Computed values

O3 adsorbed on Ru(0001) precovered with 1.3 hfac per nm² (1.59 nm² cell, hfac: hexafluoroacetylacetonate) was studied in rev-vdW-DF2 (remark: an adsorbed state may be short-lived; only a state on top of the layer, and a chemisorbed one may have been missed; it may split as it lands), where its longest O-O bond length within the adsorbate equals 1.29 Å.